Simulation summary

crystal & system & functional & remark & increase in Gibbs energy at 25 °C across the pair of points setting the barrier in ωB97M-V [kJ/mol] \\
\hline
the aqueous cleavage of the Si-O bond of Si(OH)2F-OH by HF with H3PO4 & 3 further explicit waters, etchant at 1 mol/L, its parts already together, associative path & B3LYP-D4/C-PCM & this method missed its lab check & 36.3 \\
aqueous scission of the tin–oxygen bond in Sn(OH)F$_2$-OSn(OH)$_3$ (a molecular model for SnO$_2$) by HF in the presence of H$_3$O⁺ & 3 further explicit waters, etchant at 1 mol/L, its parts already together, a path on which the metal first binds the new group & B3LYP-D4/C-PCM & this method missed its lab check; the metal has fewer neighbors than in many solids, so may react far more easily than its film; the metal may hold too few waters; ωB97M-V's barriers on metals are below measured ones; forms with a further bridge, which can be much lower, were left out & 80.0 \\
the aqueous cleavage of the Si-O bond of Si(OH)3-OH by F⁻ & no further explicit waters, etchant at 1 mol/L, associative path & B3LYP-D4/C-PCM & this method missed its lab check; with so few waters the barrier may be far off & 55.5 \\
scission of the hafnium–oxygen bond of Hf(OH)$_3$-OZr(OH)$_3$, a cluster model of doped or mixed HfO$_2$, by HF in water & 3 further explicit waters, etchant at 1 mol/L, a path on which the metal first binds the new group & B3LYP-D4/C-PCM & this method missed its lab check; the metal has fewer neighbors than in many solids, so may react far more easily than its film; the metal may hold too few waters; ωB97M-V's barriers on metals are below measured ones; forms with a further bridge, which can be much lower, were left out & 43.9 \\
HO$_2$⁻-mediated cleavage of the Si-N bond of the silicon nitride cluster model Si(NHSiH$_3$)(NH$_2$)$_2$-NHSiH$_3$ in water, the O-O bond of HO$_2$⁻ staying intact & 3 further explicit waters, etchant at 1 mol/L, associative path & B3LYP-D4/C-PCM & this method missed its lab check; ωB97M-V's Si-N barriers are far below those from measured etch rates & 69.1 \\
silicon nitride Si-N scission by HF$_2$⁻ with NH$_4$⁺ (aqueous, cluster model Si(NHSiH$_3$)$_2$(NH$_2$)-NHSiH$_3$) & 3 further explicit waters, etchant at 1 mol/L, its parts already together, associative path & B3LYP-D4/C-PCM & this method missed its lab check; probably overstates the barrier, as another protonated group would leave first; ωB97M-V's Si-N barriers are far below those from measured etch rates & 41.5 \\
the aqueous cleavage of the Sn-O bond of Sn(OH)F2-OSn(OH)3 (a cluster model of SnO2) by HF2⁻ & 3 further explicit waters, etchant at 1 mol/L, a path on which the metal first binds the new group & B3LYP-D4/C-PCM & this method missed its lab check; the metal has fewer neighbors than in many solids, so may react far more easily than its film; the metal may hold too few waters; ωB97M-V's barriers on metals are below measured ones; forms with a further bridge, which can be much lower, were left out & 84.7 \\
Si–H bond scission by HF(aq) in the SiH(SiH$_3$)$_2$–H cluster model of Si & 1 further explicit water, etchant at 1 mol/L, direct path with no adduct & B3LYP-D4/C-PCM & this method missed its lab check & 165.5 \\
the aqueous cleavage of the Ga-N bond of GaCl2(H2O)-NHGa(OH)2(H2O) (a cluster model of GaN) by acid hydrolysis with H3O⁺ & 3 further explicit waters, etchant at 1 mol/L, hydrolysis & B3LYP-D4/C-PCM & this method missed its lab check; the metal has fewer neighbors than in many solids, so may react far more easily than its film; the metal may hold too few waters; ωB97M-V's barriers on metals are below measured ones; forms with a further bridge, which can be much lower, were left out & 79.1 \\
aqueous reaction Hf(OSiH$_3$)$_2$(OH)-OSiH$_3$ + F⁻ (Hf–O cleavage, Hf silicate cluster model) & 3 further explicit waters, etchant at 1 mol/L, a path on which the metal first binds the new group & B3LYP-D4/C-PCM & this method missed its lab check; the metal has fewer neighbors than in many solids, so may react far more easily than its film; the metal may hold too few waters; ωB97M-V's barriers on metals are below measured ones; forms with a further bridge, which can be much lower, were left out & 53.6 \\
cleavage of the Si-N bond in Si(NH$_2$)F$_2$-N(SiH$_3$)$_2$ (Si3N4 cluster model) by aqueous HF in the presence of H$_3$PO$_4$ & 3 further explicit waters, etchant at 1 mol/L, its parts already together, associative path & B3LYP-D4/C-PCM & this method missed its lab check; another of the molecules may react from a side branch more easily; rough, as its top isn't a saddle; ωB97M-V's Si-N barriers are far below those from measured etch rates & 18.2 \\